a single Mo adatom on Mo(110) with Mg in a quarter of its top layer was studied in transition-state theory on RPBE with r2SCAN+rVV10's prefactor (remark: not checked against measurements; the added element's arrangement is assumed; the prefactor is assumed, and may be tenfold off), where its rate per path of exchange with a surface atom (25 °C) equals 1.3e-17 s⁻¹, its rate per path of exchange with a surface atom (100 °C) equals 1.4e-11 s⁻¹, its rate per path of exchange with a surface atom (250 °C) equals 0.00010 s⁻¹ and its rate per path of exchange with a surface atom (400 °C) equals 0.66 s⁻¹.

Within transition-state theory on r2SCAN+rVV10 with PBEsol's prefactor, a single Ru adatom on Cu(100) with Mo in a quarter of its top layer (remark: not checked against measurements; the added element's arrangement is assumed; the prefactor is assumed, and may be tenfold off) is found to have a rate per path of exchange with a surface atom (25 °C) of 0.0097 s⁻¹, a rate per path of exchange with a surface atom (100 °C) of 9.7 s⁻¹, a rate per path of exchange with a surface atom (250 °C) of 25000 s⁻¹ and a rate per path of exchange with a surface atom (400 °C) of 2e+06 s⁻¹.

a single Ru adatom on W(110) covered by one pseudomorphic Au layer was studied in transition-state theory on r2SCAN+rVV10 (remark: not checked against measurements; the added element's arrangement is assumed; the prefactor is assumed, and may be tenfold off), where its rate per path of exchange with a surface atom (25 °C) equals 210 s⁻¹, its rate per path of exchange with a surface atom (100 °C) equals 22000 s⁻¹, its rate per path of exchange with a surface atom (250 °C) equals 4.5e+06 s⁻¹ and its rate per path of exchange with a surface atom (400 °C) equals 8.7e+07 s⁻¹.

Within transition-state theory on RPBE with r2SCAN+rVV10's prefactor, Ru/Ta(100) (single adatom) (remark: the same calculation in r2SCAN+rVV10 missed its lab check on barriers; the prefactor is assumed, and may be tenfold off) is found to have a rate per path of exchange with a surface atom (25 °C) of 8.4e-26 s⁻¹, a rate per path of exchange with a surface atom (100 °C) of 3e-18 s⁻¹, a rate per path of exchange with a surface atom (250 °C) of 1.2e-09 s⁻¹ and a rate per path of exchange with a surface atom (400 °C) of 7.2e-05 s⁻¹.

a single Co adatom on one layer of pseudomorphic Cu on Ru(0001) was studied in transition-state theory on PBEsol with r2SCAN+rVV10's prefactor (remark: not checked against measurements; the added element's arrangement is assumed; the prefactor is assumed, and may be tenfold off), where its rate per path of exchange with a surface atom (25 °C) equals 8.6e+10 s⁻¹.